Formula; Symmetry; System; Method; Remark; Result; lab value
tetragonal CaZn₄Al₂(101) surface; #139; 12.3 Å film; DFT (r2SCAN); doubtful; density of states within about 0.2 eV of the Fermi level 0.414 states/eV per atom; -
monoclinic MgAu₅Ag₂; #12; neutral Ag on the Mg site, 32-atom cell, from the pure elements; SOGGA11; doubtful: it includes the strain energy of another functional's geometry; defect formation energy 1.59 eV; -
monoclinic Mg₂Cd₂HgSSe₄; #6; -; hybrid DFT (HSE06); doubtful: it includes the strain energy of another functional's geometry; energy of mixing from Mg2Cd3SSe4 and Mg2Hg3SSe4 in the R3m structure 0.720 meV/atom; -
rhombohedral LiMgH₃(112̄0) surface; #148; 9.9 Å film; hybrid DFT (HSE06); -; computed band gap 4.31 eV; -
triclinic HfNbSeSTe₂; #1; -; MACE-MPA-0 (machine-learned potential); doubtful: it includes the strain energy of another functional's geometry; energy of formation -0.90 eV per atom; -
monoclinic lutetium(III) oxide(100) surface; #12; 4.5 Å film; hybrid DFT (HSE06); -; electron affinity 1.98 eV; Lu2O3 (Ia-3): electron affinity = 2 eV
Y2Sb; -; (001) film, about 8 Å thick, with Sc for the outermost Y; PBEsol+SOC; -; work function 3.14 eV; -
monoclinic silver bismuth tungstate; #12; neutral H interstitial, 24-atom cell; hybrid DFT (HSE06); doubtful: the result may have an error that comes from the set-up or the analysis; largest spin moment on one atom 0.422 μB; -
cubic LiNbFeSn; #216; -; SevenNet-l3i5+D3(BJ) (machine-learned potential); -; lowest optical phonon at the zone centre (negative if imaginary) 118.8 cm⁻¹; -
VNb4O12; P1; neutral O vacancy (site 12 of 12), 34-atom cell, from the pure elements; DFT-PBEsol; -; defect formation energy 5.12 eV; -
hexagonal Hf₆RuGa₂; #189; neutral Hf monovacancy (14-fold site), 27-atom cell, from the pure elements; DFT-PBEsol; -; defect formation energy 2.79 eV; -
ZrNbCN; P3m1; Hf substituting for Zr (site 3 of 3), 1 in 12; SevenNet-0 (machine-learned potential); -; substitution energy -0.32 eV; -
monoclinic Ca₆SeTe₂S₃; #5; -; PET-OMat-S (machine-learned potential); -; energy of formation -1.92 eV per atom; -
In5AlN5As; P1; Zn substituting for In (site 3 of 5), 1 in 10; r²SCAN+D3(BJ); -; substitution energy 0.58 eV; -
rhombohedral Na₂SiTeO₆; #146; neutral Te monovacancy, 40-atom cell; hybrid DFT (HSE06); doubtful: two programs disagree under PBEsol; "computed widest gap near the Fermi level 2.120 eV; computed gap between filled and empty levels 2.120 eV; net spin moment of the cell 6 μB"; -
orthorhombic GaAl₄AsSb₄(100) surface; #44; 8.6 Å film; DFT (r2SCAN); -; electron affinity 4.04 eV; -
tetragonal Cr₂CoB₂(101) surface; #127; 9.1 Å film; HISS; -; net moment 1.25 μB per atom; -
hexagonal lanthanum aluminum germanide; #194; In substituting for Al, 1 in 12; hybrid DFT (HSE06); -; density of states within about 0.4 eV of the Fermi level 0.296 states/eV per atom; -
monoclinic CuAg₃Cd₂Ge₂Te₈; #5; -; PET-MAD-S 1.6+D3(BJ) (machine-learned potential); -; energy of formation -0.19 eV per atom; -
orthorhombic Zr₃GeO₈; #42; P substituting for O (3-fold site), 1 in 16; hybrid DFT (HSE06); -; "lattice constant a 5.110 Å; lattice constant c 11.12 Å; mean distance from the doped site to its 3 nearest neighbours 2.531 Å; change in volume per atom 9.090 %"; -
Hf3Ti2C5; C2/m; Nb substituting for Ti, 1 in 6; r²SCAN+SOC; -; density of states within about 0.4 eV of the Fermi level 0.149 states/eV per atom; -
trigonal Hf₆CN; #163; -; MS-B86bl; -; density of states within about 0.4 eV of the Fermi level 0.729 states/eV per atom; -
CdZnSe2; I-42d; neutral Cd-on-Zn antisite, 32-atom cell, from the pure elements; DFT-PBEsol; -; defect formation energy 0.28 eV; -
Sc4Pt2CuZn; -; (11-20) film, about 9 Å thick ({110} on the underlying cubic axes), with Ni for the outermost Cu; HSE12s; -; computed band gap 0.00 eV; -